First-principles data

r2SCANh gives tetragonal Ba2MgS2Br2 (I4/mmm) a theoretical smallest direct gap of 3.931 eV.